1. Y4SnC2Bi [P-6m2], (11-20) surface, 7.2 Å film: GGA-PBEsol E_vac − E_F 2.69 eV
2. Ta2Nb5 [I4/mmm], (110) surface, 4.6 Å film: HSE E_vac − E_F 4.55 eV
3. (1 1 0)-oriented scandium monotelluride surface [P4/nmm], 5.6 Å film: HSE E_vac − E_F 3.66 eV
4. (1 0 1)-oriented La₄YSn₃ surface [I4/mcm], 11.1 Å film: WC E_vac − E_F 2.53 eV
5. (101̄0)-oriented Sr₆RhGa₂ surface [P6̄2m], 15.3 Å film: r2SCAN+SOC E_vac − E_F 2.42 eV
6. Ta6Nb5 [C2/m], (100) surface, 17.6 Å film: GGA-PBEsol E_vac − E_F 3.65 eV
7. (1 0 0)-oriented Ag₂ZnIn surface [I4/mmm], 6.2 Å film: r2SCAN+SOC E_vac − E_F 4.25 eV
8. theta-TaN [P-6m2], (11-20) surface, 8.8 Å film: r²SCAN E_vac − E_F 4.58 eV; vs observed: TaN (phase not stated): work function 4.3 eV (film, approximate, gate metal)
9. (0 0 1)-oriented Sc₅CN₄ surface [I4/m], 9.0 Å film: HISS (remark: doubtful: the cells may be in different spin or electronic states, so their differences needn't come from the stated change) E_vac − E_F 4.23 eV
10. (112̄0)-oriented AuCu₂Sn₃ surface [R3̄], 7.3 Å film: optB88-vdW E_vac − E_F 4.29 eV
11. (1 0 0)-oriented Nb₂Fe surface [I4/mcm], 12.0 Å film: DFT-LDA E_vac − E_F 3.61 eV
12. (1 0 0)-oriented CeAgAs₂ surface [P4/nmm], 4.0 Å film: optPBE-vdW E_vac − E_F 4.30 eV